Q: What does MACE-MPA-0 (machine-learned potential) give for C1 N1 Ta1 V1 (P6_3mc, no. 186)?
A: The lowest optical phonon at the zone centre (negative if imaginary) is 46.36 cm⁻¹.

Q: What does DFT (PBEsol) give for Sr2AuN (strontium gold nitride) (R-3m, no. 166)?
A: The lowest optical phonon at the zone centre (negative if imaginary) is 62.32 cm⁻¹.